Calculated properties

With r2SCAN, we obtain for Sr2Pd4Ge3Sb (P-4m2, #115) a principal EFG component V_zz at the Sr site of 1.15 ×10²¹ V/m², an EFG asymmetry parameter η at the Sr site of 0.46, an absolute value of the nuclear quadrupole coupling constant of strontium of 8.45 MHz, a highest-frequency Sr NQR line of 1.38 MHz, a principal EFG component V_zz at the Sb site of -19.2 ×10²¹ V/m² and an EFG asymmetry parameter η at the Sb site of 0.00.
With r2SCAN, we obtain for PtAuZn6 (C2/m, #12) an ε_2 at 3 eV excluding the intraband (Drude) term of 13 and an ε_2 at 5 eV excluding the intraband (Drude) term of 5.2.
Calculations on Ti2IrPt (Cmmm, #65) with r2SCAN yield a mean imaginary part of the interband dielectric function from 800 to 2500 nm of 25.
Calculations on Ag3BiSe3 (R-3, #148) with r²SCAN+rVV10 yield a ΔH_f of -0.19 eV atom⁻¹.
Calculations on RbK2Mg2Cl7 (I4/mmm, #139) with r2SCAN yield an electronic band gap at the r2SCAN level without SOC of 5.62 eV.
Calculations on Ni3Pd3Ge2Si (P-62m, #189) with r2SCAN yield a shortest Ni–Si bond length of 2.33 Å, a shortest Ni–Ge bond length of 2.38 Å and a shortest Pd–Si bond length of 2.44 Å.
With r2SCAN, we obtain for Li3CaReN3 (R-3, #148) an average volume per atom of 11.6 Å^3/atom.
With r²SCAN+U, we obtain for TlCrMoF6 (C2/c, #15) a Cr-projected spin moment magnitude from a calculation with spin-orbit coupling of 3.16 μB and a Mo-projected spin moment magnitude from a calculation with spin-orbit coupling of 1.70 μB.
Calculations on C20H13NO2 (P2_1, #4) with r²SCAN+rVV10 yield a N 2p electron count per atom (filled states) of 3.5 and a N 2p-band center vs. VBM (occupied states) of -3.27 eV.
Calculations on γ-Nb5Si3 with r2SCAN yield a 450 nm reflectance of 49 %, a 550 nm reflectance of 56 %, a 633 nm reflectance of 57 % and a 650 nm reflectance of 56 %.
With HSE06, we obtain for K3Tm(PO4)2 (P2_1/m, #11) (remark: 4f levels left out) a computed E_g of 7.09 eV.
With r2SCAN, we obtain for Pd5GaBi (P4/mmm, #123) an average Bader volume of Pd of 17.1 Å^3, an average Bader volume of Ga of 12.0 Å^3 and an average Bader volume of Bi of 22.4 Å^3.
Calculations on Cs5BrF4 (C2/m) with r²SCAN+rVV10 yield an average volume per atom of 30.1 Å^3/atom.
With r2SCAN, we obtain for LaRu2Sb2 (P4/nmm, #129) an average Bader charge of La of 1.58 e, an average Bader charge of Ru of -0.75 e and an average Bader charge of Sb of -0.04 e.
With r2SCAN, we obtain for Pt5Ge2 (P4/mmm, #123) (remark: metallic, and in good metals electrons carry most of the heat) a B/G of 3.17, a longitudinal elastic wave velocity (v_l) of 4.26 km s⁻¹, a shear wave velocity of 2.01 km s⁻¹, an average speed of sound of 2.26 km s⁻¹, a Debye temperature of 269 K and a minimum lattice thermal conductivity of 0.73 W/m-K.
Calculations on 99Ru Mössbauer spectroscopy of TaCoRu (P6_3/mmc, #194) with r2SCAN yield a chemical isomer shift of Ru relative to ruthenium metal of 0.04 mm/s, a Mössbauer quadrupole coupling of ruthenium of -0.01 mm/s, a principal EFG component V_zz at the Ru site of -0.067 ×10²¹ V/m² and an EFG asymmetry parameter η at the Ru site of 0.00.
Calculations on Ca5GeSe6 (C2/m, #12) with r²SCAN+rVV10 yield a stiffness matrix element C11 of 101 GPa, a stiffness matrix element C12 of 27.4 GPa, a stiffness matrix element C13 of 36.8 GPa, a stiffness matrix element C22 of 101 GPa, a stiffness matrix element C23 of 36.7 GPa and a stiffness matrix element C33 of 92.4 GPa.
Calculations on Ba2Sr2Pd3 (C2/m) with r2SCAN yield a worst-axis ρ_0λ of 54.3 ×10⁻¹⁶ Ω m² and a transport spin polarization of 5 %.
With r2SCAN, we obtain for the 99Ru Mössbauer spectrum of Na2Ba6Mn2Ru2O17 (P63/mmc) a chemical isomer shift of Ru relative to ruthenium metal of 0.09 mm/s, a Mössbauer quadrupole coupling of ruthenium of -0.11 mm/s, a principal EFG component V_zz at the Ru site of -1.48 ×10²¹ V/m² and an EFG asymmetry parameter η at the Ru site of 0.02.
Calculations on KCuTiSe2S (P2_1/m, #11) with r2SCAN yield an average Bader charge of K of 0.82 e, an average Bader charge of Cu of 0.35 e, an average Bader charge of Ti of 1.79 e, an average Bader charge of Se of -0.92 e and an average Bader charge of S of -1.12 e.
Calculations on Rb3AlH6 (Fm-3m) with HSE06 yield a computed E_g of 3.77 eV.
Calculations on CaHf2Ni9 (R-3m, #166) with r2SCAN yield a Hf 5d electron count per atom (filled states) of 3.1, a centroid of the occupied Hf 5d PDOS (E_F = 0) of -2.94 eV, a Ni 3d electron count per atom (filled states) of 8.9 and a centroid of the occupied Ni 3d PDOS (E_F = 0) of -2.08 eV.
Calculations on Ca2Pd2In3 (C2/m, #12) with r2SCAN yield a principal EFG component V_zz at the Ca site of -2.27 ×10²¹ V/m², an EFG asymmetry parameter η at the Ca site of 0.36, an absolute value of the nuclear quadrupole coupling constant of calcium of 2.24 MHz, a highest-frequency Ca NQR line of 0.473 MHz, a principal EFG component V_zz at the Pd site of 7.98 ×10²¹ V/m² and an EFG asymmetry parameter η at the Pd site of 0.29.
Calculations on CaCo3(P2O7)2 (P2_1/c, #14) with r²SCAN+U yield a stiffness matrix element C11 of 155 GPa, a stiffness matrix element C12 of 61.5 GPa, a stiffness matrix element C13 of 76.3 GPa, a stiffness matrix element C22 of 145 GPa, a stiffness matrix element C23 of 78.2 GPa and a stiffness matrix element C33 of 206 GPa.
Calculations on PrPtSn (P-62m, #189) with r2SCAN yield an ε_2 at 0.5 eV excluding the intraband (Drude) term of 19, an ε_2 at 0.75 eV excluding the intraband (Drude) term of 11, an ε_2 at 1 eV excluding the intraband (Drude) term of 23, an ε_2 at 1.25 eV excluding the intraband (Drude) term of 27, an ε_2 at 1.5 eV excluding the intraband (Drude) term of 28 and an ε_2 at 2 eV excluding the intraband (Drude) term of 26.
Calculations on LiAgSc2Se4 (P2/m, #10) with r2SCAN yield a ΔH_f of -1.53 eV atom⁻¹.
Calculations on La2Pd6Ga (R-3m, #166) with r2SCAN yield an absolute value of the nuclear quadrupole coupling constant of palladium of 168 MHz, a highest-frequency Pd NQR line of 45.5 MHz, a principal EFG component V_zz at the Ga site of -6.95 ×10²¹ V/m², an EFG asymmetry parameter η at the Ga site of 0.00, an absolute value of the nuclear quadrupole coupling constant of gallium of 28.7 MHz and a highest-frequency Ga NQR line of 14.4 MHz.
With r2SCAN, we obtain for Ni2Pd8Al (C2/m) a site-projected magnetic moment of Ni of 1.14 μB.
With r²SCAN+rVV10, we obtain for Ag2ZnSnTe3S (Cm, #8) a stiffness matrix element C46 of -0.5 GPa.
Calculations on PtInGa2 (Cmcm, #63) with r2SCAN yield a ΔH_f of -0.43 eV atom⁻¹.
Calculations on Ca2Zn7Ga (P-4m2) with r2SCAN yield a bulk elastic modulus of 62 GPa.
With r2SCAN, we obtain for NbGeSb (P4/nmm, #129) a plasma frequency ω_p of 2.17 eV, a Fermi velocity v_F (rms) of 3.88 ×10⁵ m/s, a resistivity–mean free path product (ρλ) of 45.9 ×10⁻¹⁶ Ω m², a lowest free-carrier plasma energy of 2.01 eV, a Drude plasma energy (maximum over directions) of 2.24 eV and a figure of merit ρλ along the optimal transport axis of 41.4 ×10⁻¹⁶ Ω m².